Calculated properties

Calculations on the (10-10) surface plane of hexagonal Zr3CoNi2Al3 intermetallic [P-62m, No. 189] (17.6 Å film) with r2SCAN+rVV10 yield a work function of 3.82 eV. Calculations on orthorhombic Na2HgBr4 (sodium mercury bromide) [Cmmm, No. 65] with TM yield a calculated widest gap near the Fermi level of 2.137 eV and a calculated gap between filled and empty levels of 2.137 eV. With LAK, we obtain for monoclinic Cs2LaBiSe4 (cesium lanthanum bismuth selenide) [P2/m, No. 10] a formation energy of -1.46 eV/atom. Calculations on the (11-20) surface of YInSe2 [R3m] (8.1 Å film) with LDA yield an ionization energy of 4.82 eV. With rVV10, we obtain for Ga-site Cl (Cl_{Ga}) in hexagonal gallium telluride [P63/mmc, No. 194] (1 in 16) a substitution energy of 0.52 eV. With EAM (force field), we obtain for tetragonal Ti8Ta intermetallic [I4/mmm, No. 139] a shear modulus (Hill average) of 30.75 GPa, a Young's modulus (Hill average) of 83.81 GPa, an elastic constant C11 of 167.8 GPa, an elastic constant C12 of 45.63 GPa, an elastic constant C13 of 93.43 GPa and an elastic constant C33 of 115.5 GPa. Calculations on monoclinic ordered Cd0.2Zn0.8Se0.7S0.1Te0.2 [C2, No. 5] with r²SCAN yield a mean distance from Se to its 4 nearest neighbours of 2.496 Å and a mean distance from S to its 4 nearest neighbours of 2.381 Å. Calculations on the (100) surface plane of tetragonal NbSn2 intermetallic [I4/mmm, No. 139] (9.1 Å film) with vdW-DF2 (remark: doubtful: it includes the strain energy of another functional's geometry) yield a surface energy of 1.02 J/m2. With GGA-PBEsol, we obtain for monoclinic RbCsH2Br3Cl [C2, No. 5] a formation energy of -1.22 eV/atom. With GGA-PBEsol, we obtain for a neutral vacancy on the Ta sublattice (V_{Ta}) in tetragonal TaPd intermetallic [P4/mmm, No. 123] (32-atom cell) a density of states within about 0.4 eV of the Fermi level of 0.760 states/eV per atom. With r²SCAN, we obtain for a monoclinic potassium pentaselenide(110) slab [C2/m, No. 12] (12.3 Å film) an ionization energy of 3.79 eV. With GGA-PBEsol, we obtain for Au-site Cd (Cd_{Au}) in monoclinic Au2Pd3Sn2 intermetallic [C2/m, No. 12] (1 in 8) a density of states within about 0.4 eV of the Fermi level of 0.353 states/eV per atom. Calculations on monoclinic In3Si3PTe8 [C2/m, No. 12] (far pair) with vdW-DF-cx (remark: doubtful: it includes the strain energy of another functional's geometry) yield an interaction energy of the pair (negative for attraction) of -0.086 eV. With r²SCAN, we obtain for a monoclinic potassium cyanide(010) slab [Cc, No. 9] (10.9 Å film) (remark: doubtful: it includes the strain energy of another functional's geometry) a surface energy of 0.22 J/m2. With GGA-PBEsol, we obtain for the (001) surface plane of tetragonal ZrTaSi (zirconium tantalum silicide) [I4/mmm, No. 139] (21.9 Å film) a work function of 3.16 eV. Calculations on the (010) surface plane of monoclinic MgHgZnTe3 (magnesium mercury zinc telluride) [Cm, No. 8] (6.7 Å film) with HSE yield an electron affinity of 3.39 eV. In experiments on TaB2 (P6/mmm), the work function is 4.09 eV (298 K). Calculations on a tetragonal tantalum diboride(100) slab [I41/amd, No. 141] (6.4 Å film) with HISS yield a work function of 5.40 eV. In experiments on Al2O3 (phase not stated), the electron affinity is 1.92 eV. Calculations on a monoclinic aluminum oxide(010) slab [P21/c, No. 14] (6.0 Å film) with rSCAN yield an electron affinity of 3.45 eV. Calculations on the (110) surface of Hf4IrAu [P4/mmm] (4.6 Å film) with MS1 yield a density of states within about 0.2 eV of the Fermi level of 1.017 states/eV per atom. With r2SCAN+rVV10, we obtain for orthorhombic Pt2PdB (platinum palladium boride) [Cmcm, No. 63] (remark: doubtful: it includes the strain energy of another functional's geometry) a formation energy of -0.24 eV/atom. Calculations on the (10-11) surface plane of rhombohedral Mn3Ga4 intermetallic [R-3m, No. 166] (7.1 Å film) with r²SCAN yield a mean distance to the nearest neighbour of 2.549 Å, a distance between the film's outermost nuclei of 5.896 Å and a shortest distance between two atoms of 2.492 Å. Calculations on a neutral Au-on-La antisite (site 1 of 3) in La5Rh2Au [Fmmm] (32-atom cell, from the pure elements) with r²SCAN yield a formation energy of -1.67 eV. With GGA-PBEsol, we obtain for hexagonal Zr4AsN2S [P-6m2, No. 187] a calculated band gap of 0.00 eV. Calculations on the (100) surface of Hf3CSb [Cmcm] (3.5 Å film) with GGA-PBEsol yield a density of states within about 0.2 eV of the Fermi level of 0.819 states/eV per atom.